DFT results

We ran hybrid DFT (HSE06) on the Mn-Au pair (Mnᵢ–Au(Si)) in diamond cubic Si (Fd3̄m) (ground-state configuration in each charge state) and found that its ΔE^f (q = -1, E_F = E_v, hydrostatic, ΔV/V_0 = -1.5%) is 120 meV, its ΔE^f (q = -1, E_F = E_v, hydrostatic, ΔV/V_0 = +1.5%) is -118 meV, its change in defect formation energy at -2% biaxial strain in the (001) plane, most favorable orientation, charge state -1, Fermi level at the VBM is 88 meV, its change in defect formation energy at +2% biaxial strain in the (001) plane, most favorable orientation, charge state -1, Fermi level at the VBM is -381 meV, its formation energy at -1% strain under [110] uniaxial stress relative to the unstrained crystal, charge state -1, energetically most favourable orientation, Fermi level at the valence band maximum is -36 meV and its formation energy at +1% strain under [110] uniaxial stress relative to the unstrained crystal, charge state -1, energetically most favourable orientation, Fermi level at the valence band maximum is -94 meV.

When Al on Ge's site next to interstitial H in α-quartz GeO2 (P3121) (in its lowest form at each charge) is calculated with hybrid DFT (HSE06) (remark: not checked against measurements), the change in defect formation energy at -1.5% volumetric strain under hydrostatic deformation, charge state 0 is 21 meV, the change in defect formation energy at +1.5% volumetric strain under hydrostatic deformation, charge state 0 is -23 meV, the E_form(ε_biax = -2%) − E_form(ε_biax = 0), (001) plane, q = 0 is 39 meV, the E_form(ε_biax = +2%) − E_form(ε_biax = 0), (001) plane, q = 0 is -55 meV, the E_form(ε = -1%) − E_form(ε = 0), uniaxial σ ∥ [100], q = 0, lowest-energy orientation is -10 meV and the E_form(ε = +1%) − E_form(ε = 0), uniaxial σ ∥ [100], q = 0, lowest-energy orientation is -25 meV.

When the vacancy-Si pair (VHf–SiHf) in HfSiO₄ (I4₁/amd) (ground-state configuration in each charge state) is calculated with hybrid DFT (HSE06) (remark: the supercell may bias an open shell's anisotropy; not checked against measurements), the change in defect formation energy at -1.5% volumetric strain under hydrostatic deformation, charge state 0 is 94 meV, the change in defect formation energy at +1.5% volumetric strain under hydrostatic deformation, charge state 0 is -167 meV, the E_form(ε_biax = -2%) − E_form(ε_biax = 0), (001) plane, q = 0 is -294 meV, the E_form(ε_biax = +2%) − E_form(ε_biax = 0), (001) plane, q = 0 is -176 meV, the E_form(ε = -1%) − E_form(ε = 0), uniaxial σ ∥ [100], q = 0, lowest-energy orientation is -87 meV and the E_form(ε = +1%) − E_form(ε = 0), uniaxial σ ∥ [100], q = 0, lowest-energy orientation is -64 meV.

When the F-Si pair (Fᵢ–Si(C)) in 4H-SiC (ground-state configuration in each charge state) is calculated with hybrid DFT (HSE06) (remark: not checked against measurements), the ΔE^f (q = -1, E_F = E_v, hydrostatic, ΔV/V_0 = -1.5%) is 521 meV, the ΔE^f (q = -1, E_F = E_v, hydrostatic, ΔV/V_0 = +1.5%) is -509 meV, the formation enthalpy change of the defect in charge state -1 with -2% equibiaxial strain in the (001) plane, Fermi energy at the valence-band edge is 1130 meV, the formation enthalpy change of the defect in charge state -1 with +2% equibiaxial strain in the (001) plane, Fermi energy at the valence-band edge is -1264 meV, the formation energy at -1% strain under [100] uniaxial stress relative to the unstrained crystal, charge state -1, energetically most favourable orientation, Fermi level at the valence band maximum is 154 meV and the formation energy at +1% strain under [100] uniaxial stress relative to the unstrained crystal, charge state -1, energetically most favourable orientation, Fermi level at the valence band maximum is -277 meV.

We ran hybrid DFT (HSE06) on the Nb-Ga pair (NbSn–GaSn) in rutile SnO₂ (P4₂/mnm) (ground-state configuration in each charge state) (remark: not checked against measurements) and found that its change in defect formation energy at -1.5% volumetric strain under hydrostatic deformation, charge state 0 is -130 meV, its change in defect formation energy at +1.5% volumetric strain under hydrostatic deformation, charge state 0 is 122 meV, its E_form(ε_biax = -2%) − E_form(ε_biax = 0), (001) plane, q = 0 is -168 meV, its E_form(ε_biax = +2%) − E_form(ε_biax = 0), (001) plane, q = 0 is 118 meV, its strain-induced shift in formation energy for charge state q = 0, uniaxial stress along [100], ε = -1% is -15 meV and its strain-induced shift in formation energy for charge state q = 0, uniaxial stress along [100], ε = +1% is 15 meV.

We ran hybrid DFT (HSE06) on the Y-C pair (YHf–CO) in monoclinic HfO₂ (ground-state configuration in each charge state) (remark: the supercell may bias an open shell's anisotropy; not checked against measurements) and found that its change in defect formation energy at -1.5% volumetric strain under hydrostatic deformation, charge state 0 is 184 meV, its change in defect formation energy at +1.5% volumetric strain under hydrostatic deformation, charge state 0 is -173 meV, its E_form(ε_biax = -2%) − E_form(ε_biax = 0), (001) plane, q = 0 is 491 meV, its E_form(ε_biax = +2%) − E_form(ε_biax = 0), (001) plane, q = 0 is -509 meV, its strain-induced shift in formation energy for charge state q = 0, uniaxial stress along [100], ε = -1% is 111 meV and its strain-induced shift in formation energy for charge state q = 0, uniaxial stress along [100], ε = +1% is -116 meV.

When the Fe-Be pair (FeGa–BeGa) in α-GaN (ground-state configuration in each charge state) is calculated with hybrid DFT (HSE06) (remark: not checked against measurements), the ΔE^f (q = -1, E_F = E_v, hydrostatic, ΔV/V_0 = -1.5%) is -116 meV, the ΔE^f (q = -1, E_F = E_v, hydrostatic, ΔV/V_0 = +1.5%) is 107 meV, the formation enthalpy change of the defect in charge state -1 with -2% equibiaxial strain in the (001) plane, Fermi energy at the valence-band edge is -320 meV, the formation enthalpy change of the defect in charge state -1 with +2% equibiaxial strain in the (001) plane, Fermi energy at the valence-band edge is 105 meV, the formation energy at -1% strain under [100] uniaxial stress relative to the unstrained crystal, charge state -1, energetically most favourable orientation, Fermi level at the valence band maximum is -90 meV and the formation energy at +1% strain under [100] uniaxial stress relative to the unstrained crystal, charge state -1, energetically most favourable orientation, Fermi level at the valence band maximum is 8 meV.

We ran hybrid DFT (HSE06) on Fe on Ga's site next to S on O's site in β-Ga2O3 (C2/m) (in its lowest form at each charge) (remark: the supercell may bias an open shell's anisotropy; not checked against measurements) and found that its ΔE^f (q = -1, E_F = E_v, hydrostatic, ΔV/V_0 = -1.5%) is 263 meV, its ΔE^f (q = -1, E_F = E_v, hydrostatic, ΔV/V_0 = +1.5%) is -257 meV, its formation enthalpy change of the defect in charge state -1 with -2% equibiaxial strain in the (001) plane, Fermi energy at the valence-band edge is 348 meV, its formation enthalpy change of the defect in charge state -1 with +2% equibiaxial strain in the (001) plane, Fermi energy at the valence-band edge is -462 meV, its formation energy relative to the unstrained crystal at -1% strain under [100] uniaxial stress, charge -1, Fermi energy at the valence band edge is 14 meV and its formation energy relative to the unstrained crystal at +1% strain under [100] uniaxial stress, charge -1, Fermi energy at the valence band edge is -17 meV.

When substitutional Ni (NiGe) in diamond-cubic Ge (ground-state configuration in each charge state) is calculated with hybrid DFT (HSE06), the ΔE^f (q = -2, E_F = E_v, hydrostatic, ΔV/V_0 = -1.5%) is -20 meV, the ΔE^f (q = -2, E_F = E_v, hydrostatic, ΔV/V_0 = +1.5%) is 14 meV, the change in defect formation energy at -2% biaxial strain in the (001) plane, most favorable orientation, charge state -2, Fermi level at the VBM is -306 meV, the change in defect formation energy at +2% biaxial strain in the (001) plane, most favorable orientation, charge state -2, Fermi level at the VBM is -411 meV, the formation energy at -1% strain under [110] uniaxial stress relative to the unstrained crystal, charge state -2, energetically most favourable orientation, Fermi level at the valence band maximum is -166 meV and the formation energy at +1% strain under [110] uniaxial stress relative to the unstrained crystal, charge state -2, energetically most favourable orientation, Fermi level at the valence band maximum is -132 meV.

When Al on Si's site next to Mg on Si's site in β-Si3N4 (P63/m) (in its lowest form at each charge) is calculated with hybrid DFT (HSE06) (remark: not checked against measurements), the ΔE^f (q = -1, E_F = E_v, hydrostatic, ΔV/V_0 = -1.5%) is 260 meV, the ΔE^f (q = -1, E_F = E_v, hydrostatic, ΔV/V_0 = +1.5%) is -269 meV, the formation enthalpy change of the defect in charge state -1 with -2% equibiaxial strain in the (001) plane, Fermi energy at the valence-band edge is 658 meV, the formation enthalpy change of the defect in charge state -1 with +2% equibiaxial strain in the (001) plane, Fermi energy at the valence-band edge is -831 meV, the formation energy at -1% strain under [100] uniaxial stress relative to the unstrained crystal, charge state -1, energetically most favourable orientation, Fermi level at the valence band maximum is 60 meV and the formation energy at +1% strain under [100] uniaxial stress relative to the unstrained crystal, charge state -1, energetically most favourable orientation, Fermi level at the valence band maximum is -170 meV.

We ran hybrid DFT (HSE06) on Be on Ga's site next to Te on As's site in zinc-blende GaAs (F-43m) (in its lowest form at each charge) and found that its change in defect formation energy at -1.5% volumetric strain under hydrostatic deformation, charge state 0 is -8 meV, its change in defect formation energy at +1.5% volumetric strain under hydrostatic deformation, charge state 0 is 6 meV, its strain-induced change in formation energy of the defect in charge state 0, most favourable orientation, (001) biaxial strain of -2% is -15 meV, its strain-induced change in formation energy of the defect in charge state 0, most favourable orientation, (001) biaxial strain of +2% is 7 meV, its E_form(ε = -1%) − E_form(ε = 0), uniaxial σ ∥ [110], q = 0, lowest-energy orientation is -5 meV and its E_form(ε = +1%) − E_form(ε = 0), uniaxial σ ∥ [110], q = 0, lowest-energy orientation is 1 meV.

We ran hybrid DFT (HSE06) on the N-Mg pair (NC–MgC) in cubic diamond (C) (ground-state configuration in each charge state) and found that its ΔE^f (q = -1, E_F = E_v, hydrostatic, ΔV/V_0 = -1.5%) is 445 meV, its ΔE^f (q = -1, E_F = E_v, hydrostatic, ΔV/V_0 = +1.5%) is -438 meV, its change in defect formation energy at -2% biaxial strain in the (001) plane, most favorable orientation, charge state -1, Fermi level at the VBM is 872 meV, its change in defect formation energy at +2% biaxial strain in the (001) plane, most favorable orientation, charge state -1, Fermi level at the VBM is -1306 meV, its formation energy at -1% strain under [110] uniaxial stress relative to the unstrained crystal, charge state -1, energetically most favourable orientation, Fermi level at the valence band maximum is 196 meV and its formation energy at +1% strain under [110] uniaxial stress relative to the unstrained crystal, charge state -1, energetically most favourable orientation, Fermi level at the valence band maximum is -328 meV.

When Sb incorporated on the Al sublattice (SbAl) in rhombohedral LaAlO₃ (ground-state configuration in each charge state) is calculated with hybrid DFT (HSE06) (remark: rough, as the host's stress is far from linear; not checked against measurements), the change in defect formation energy at -1.5% volumetric strain under hydrostatic deformation, charge state 0 is 445 meV, the change in defect formation energy at +1.5% volumetric strain under hydrostatic deformation, charge state 0 is -434 meV and the E_form(ε_biax = +2%) − E_form(ε_biax = 0), (001) plane, q = 0 is -1250 meV.

We ran hybrid DFT (HSE06) on the Zr-Be pair (ZrAl–BeAl) in 2H-AlN (ground-state configuration in each charge state) (remark: not checked against measurements) and found that its ΔE^f (q = +1, E_F = E_v, hydrostatic, ΔV/V_0 = -1.5%) is 130 meV, its ΔE^f (q = +1, E_F = E_v, hydrostatic, ΔV/V_0 = +1.5%) is -131 meV, its formation enthalpy change of the defect in charge state +1 with -2% equibiaxial strain in the (001) plane, Fermi energy at the valence-band edge is 91 meV, its formation enthalpy change of the defect in charge state +1 with +2% equibiaxial strain in the (001) plane, Fermi energy at the valence-band edge is -118 meV, its formation energy at -1% strain under [100] uniaxial stress relative to the unstrained crystal, charge state +1, energetically most favourable orientation, Fermi level at the valence band maximum is 10 meV and its formation energy at +1% strain under [100] uniaxial stress relative to the unstrained crystal, charge state +1, energetically most favourable orientation, Fermi level at the valence band maximum is -21 meV.

We ran hybrid DFT (HSE06) on the Zn-Si pair (ZnAl–SiAl) in sapphire (Al₂O₃) (ground-state configuration in each charge state) (remark: the pair may not be bound; not checked against measurements) and found that its ΔE^f (q = -2, E_F = E_v, hydrostatic, ΔV/V_0 = -1.5%) is 361 meV, its ΔE^f (q = -2, E_F = E_v, hydrostatic, ΔV/V_0 = +1.5%) is -362 meV, its formation enthalpy change of the defect in charge state -2 with -2% equibiaxial strain in the (001) plane, Fermi energy at the valence-band edge is 738 meV, its formation enthalpy change of the defect in charge state -2 with +2% equibiaxial strain in the (001) plane, Fermi energy at the valence-band edge is -1225 meV, its formation energy at -1% strain under [100] uniaxial stress relative to the unstrained crystal, charge state -2, energetically most favourable orientation, Fermi level at the valence band maximum is 112 meV and its formation energy at +1% strain under [100] uniaxial stress relative to the unstrained crystal, charge state -2, energetically most favourable orientation, Fermi level at the valence band maximum is -239 meV.

When the C-As pair (CAs–AsB) in cubic BAs (F4̄3m) (ground-state configuration in each charge state) is calculated with hybrid DFT (HSE06) (remark: not checked against measurements), the ΔE^f (q = -1, E_F = E_v, hydrostatic, ΔV/V_0 = -1.5%) is 6 meV, the ΔE^f (q = -1, E_F = E_v, hydrostatic, ΔV/V_0 = +1.5%) is -11 meV, the change in defect formation energy at -2% biaxial strain in the (001) plane, most favorable orientation, charge state -1, Fermi level at the VBM is -186 meV, the change in defect formation energy at +2% biaxial strain in the (001) plane, most favorable orientation, charge state -1, Fermi level at the VBM is -326 meV, the formation energy at -1% strain under [110] uniaxial stress relative to the unstrained crystal, charge state -1, energetically most favourable orientation, Fermi level at the valence band maximum is -137 meV and the formation energy at +1% strain under [110] uniaxial stress relative to the unstrained crystal, charge state -1, energetically most favourable orientation, Fermi level at the valence band maximum is -161 meV.

We ran hybrid DFT (HSE06) on the Mg-Mg pair (MgB–MgB) in c-BN (ground-state configuration in each charge state) (remark: the pair may not be bound; not checked against measurements) and found that its ΔE^f (q = -2, E_F = E_v, hydrostatic, ΔV/V_0 = -1.5%) is 798 meV, its ΔE^f (q = -2, E_F = E_v, hydrostatic, ΔV/V_0 = +1.5%) is -785 meV, its change in defect formation energy at -2% biaxial strain in the (001) plane, most favorable orientation, charge state -2, Fermi level at the VBM is 1278 meV, its change in defect formation energy at +2% biaxial strain in the (001) plane, most favorable orientation, charge state -2, Fermi level at the VBM is -2094 meV, its formation energy at -1% strain under [110] uniaxial stress relative to the unstrained crystal, charge state -2, energetically most favourable orientation, Fermi level at the valence band maximum is 219 meV and its formation energy at +1% strain under [110] uniaxial stress relative to the unstrained crystal, charge state -2, energetically most favourable orientation, Fermi level at the valence band maximum is -534 meV.

We ran hybrid DFT (HSE06) on C on O's site next to Ga on In's site in bixbyite In2O3 (Ia-3) (in its lowest form at each charge) (remark: not checked against measurements) and found that its ΔE^f (q = +2, E_F = E_v, hydrostatic, ΔV/V_0 = -1.5%) is 175 meV, its ΔE^f (q = +2, E_F = E_v, hydrostatic, ΔV/V_0 = +1.5%) is -198 meV, its change in defect formation energy at -2% biaxial strain in the (001) plane, most favorable orientation, charge state +2, Fermi level at the VBM is -78 meV, its change in defect formation energy at +2% biaxial strain in the (001) plane, most favorable orientation, charge state +2, Fermi level at the VBM is -405 meV, its formation energy at -1% strain under [110] uniaxial stress relative to the unstrained crystal, charge state +2, energetically most favourable orientation, Fermi level at the valence band maximum is -50 meV and its formation energy at +1% strain under [110] uniaxial stress relative to the unstrained crystal, charge state +2, energetically most favourable orientation, Fermi level at the valence band maximum is -99 meV.

We ran hybrid DFT (HSE06) on Zr on Sc's site next to interstitial H in cubic Sc2O3 (Ia-3) (in its lowest form at each charge) (remark: the pair may not be bound; not checked against measurements) and found that its ΔE^f (q = -2, E_F = E_v, hydrostatic, ΔV/V_0 = -1.5%) is 174 meV, its ΔE^f (q = -2, E_F = E_v, hydrostatic, ΔV/V_0 = +1.5%) is -173 meV, its change in defect formation energy at -2% biaxial strain in the (001) plane, most favorable orientation, charge state -2, Fermi level at the VBM is 147 meV, its change in defect formation energy at +2% biaxial strain in the (001) plane, most favorable orientation, charge state -2, Fermi level at the VBM is -426 meV, its formation energy at -1% strain under [110] uniaxial stress relative to the unstrained crystal, charge state -2, energetically most favourable orientation, Fermi level at the valence band maximum is -5 meV and its formation energy at +1% strain under [110] uniaxial stress relative to the unstrained crystal, charge state -2, energetically most favourable orientation, Fermi level at the valence band maximum is -105 meV.

We ran hybrid DFT (HSE06) on the Sc-La pair (ScHf–LaZr) in HfZrO₄ (Pc) (ordered alloy, lowest-energy configuration for each charge state) (remark: not checked against measurements) and found that its change in defect formation energy at -1.5% volumetric strain under hydrostatic deformation, charge state 0 is 267 meV, its change in defect formation energy at +1.5% volumetric strain under hydrostatic deformation, charge state 0 is -262 meV, its E_form(ε_biax = -2%) − E_form(ε_biax = 0), (001) plane, q = 0 is 375 meV, its E_form(ε_biax = +2%) − E_form(ε_biax = 0), (001) plane, q = 0 is -356 meV, its strain-induced shift in formation energy for charge state q = 0, uniaxial stress along [100], ε = -1% is 75 meV and its strain-induced shift in formation energy for charge state q = 0, uniaxial stress along [100], ε = +1% is -73 meV.

When the vacancy-La pair (VO–LaZr) in zircon-type ZrSiO₄ (ground-state configuration in each charge state) is calculated with hybrid DFT (HSE06) (remark: not checked against measurements), the ΔE^f (q = +1, E_F = E_v, hydrostatic, ΔV/V_0 = -1.5%) is 284 meV, the ΔE^f (q = +1, E_F = E_v, hydrostatic, ΔV/V_0 = +1.5%) is -297 meV, the formation enthalpy change of the defect in charge state +1 with -2% equibiaxial strain in the (001) plane, Fermi energy at the valence-band edge is 328 meV, the formation enthalpy change of the defect in charge state +1 with +2% equibiaxial strain in the (001) plane, Fermi energy at the valence-band edge is -362 meV, the formation energy at -1% strain under [100] uniaxial stress relative to the unstrained crystal, charge state +1, energetically most favourable orientation, Fermi level at the valence band maximum is 71 meV and the formation energy at +1% strain under [100] uniaxial stress relative to the unstrained crystal, charge state +1, energetically most favourable orientation, Fermi level at the valence band maximum is -113 meV.

We ran hybrid DFT (HSE06) on a vacancy of Te next to interstitial H in zinc-blende CdTe (F-43m) (in its lowest form at each charge) (remark: not checked against measurements) and found that its ΔE^f (q = -1, E_F = E_v, hydrostatic, ΔV/V_0 = -1.5%) is -153 meV, its change in defect formation energy at -2% biaxial strain in the (001) plane, most favorable orientation, charge state -1, Fermi level at the VBM is -394 meV and its formation energy at -1% strain under [110] uniaxial stress relative to the unstrained crystal, charge state -1, energetically most favourable orientation, Fermi level at the valence band maximum is -121 meV.

We ran hybrid DFT (HSE06) on Ag incorporated on the Zn sublattice (AgZn) in zinc blende ZnS (F4̄3m) (ground-state configuration in each charge state) (remark: not checked against measurements) and found that its change in defect formation energy at -1.5% volumetric strain under hydrostatic deformation, charge state 0 is 45 meV, its change in defect formation energy at +1.5% volumetric strain under hydrostatic deformation, charge state 0 is -44 meV, its strain-induced change in formation energy of the defect in charge state 0, most favourable orientation, (001) biaxial strain of -2% is -13 meV, its strain-induced change in formation energy of the defect in charge state 0, most favourable orientation, (001) biaxial strain of +2% is -153 meV, its E_form(ε = -1%) − E_form(ε = 0), uniaxial σ ∥ [110], q = 0, lowest-energy orientation is -20 meV and its E_form(ε = +1%) − E_form(ε = 0), uniaxial σ ∥ [110], q = 0, lowest-energy orientation is -41 meV.

When Ag incorporated on the Ga sublattice (AgGa) in CuAu-I ordered InGaAs₂ (P4̄m2) (ordered alloy, lowest-energy configuration for each charge state) is calculated with hybrid DFT (HSE06) (remark: not checked against measurements), the ΔE^f (q = -1, E_F = E_v, hydrostatic, ΔV/V_0 = -1.5%) is 33 meV, the ΔE^f (q = -1, E_F = E_v, hydrostatic, ΔV/V_0 = +1.5%) is -34 meV, the formation enthalpy change of the defect in charge state -1 with -2% equibiaxial strain in the (001) plane, Fermi energy at the valence-band edge is 112 meV, the formation enthalpy change of the defect in charge state -1 with +2% equibiaxial strain in the (001) plane, Fermi energy at the valence-band edge is -155 meV, the change in defect formation energy at -1% strain under uniaxial stress along [100] of the tetragonal cell for charge state -1, Fermi level at the VBM is -11 meV and the change in defect formation energy at +1% strain under uniaxial stress along [100] of the tetragonal cell for charge state -1, Fermi level at the VBM is -64 meV.

We ran hybrid DFT (HSE06) on the vacancy-Li pair (VBe–LiBe) in α-BeO (ground-state configuration in each charge state) (remark: the pair may not be bound; not checked against measurements) and found that its ΔE^f (q = -2, E_F = E_v, hydrostatic, ΔV/V_0 = -1.5%) is 195 meV, its ΔE^f (q = -2, E_F = E_v, hydrostatic, ΔV/V_0 = +1.5%) is -202 meV, its formation enthalpy change of the defect in charge state -2 with -2% equibiaxial strain in the (001) plane, Fermi energy at the valence-band edge is 530 meV, its formation enthalpy change of the defect in charge state -2 with +2% equibiaxial strain in the (001) plane, Fermi energy at the valence-band edge is -825 meV, its formation energy at -1% strain under [100] uniaxial stress relative to the unstrained crystal, charge state -2, energetically most favourable orientation, Fermi level at the valence band maximum is 114 meV and its formation energy at +1% strain under [100] uniaxial stress relative to the unstrained crystal, charge state -2, energetically most favourable orientation, Fermi level at the valence band maximum is -157 meV.

When Y on Ta's site in Ta (Im-3m) is calculated with DFT-PBEsol (remark: this method missed its lab check), the formation energy change ΔE_form for a -1.5% hydrostatic change in cell volume is 145 meV, the formation energy change ΔE_form for a +1.5% hydrostatic change in cell volume is -149 meV, the ΔE_f at -2% biaxial strain in the (110) plane is 169 meV, the ΔE_f at +2% biaxial strain in the (110) plane is -206 meV, the ΔE^f (σ ∥ [100], ε = -1%) is 25 meV and the ΔE^f (σ ∥ [100], ε = +1%) is -27 meV.